{"compound": "Co2Ag2Cu", "space_group": "I4mm", "method": "PET-OMat-S (machine-learned potential)", "remark": "without LO-TO splitting", "highest phonon wavenumber at q = 0 (without LO–TO splitting) [cm^-1]": 246}